Computed values

| formula | symmetry | case | method | result | measured |
|---|---|---|---|---|---|
| Sr2CuFeO3S | P4/nmm | neutral S vacancy, S-rich | r2SCAN | formation energy 3.19 eV | - |
| 2H-silicon(0001) | - | outermost layer Si, subsurface Si, from the bulk band edges | HSE06 | ionization energy 4.86 eV | Si (Fd-3m): ionisation energy 5.12 eV |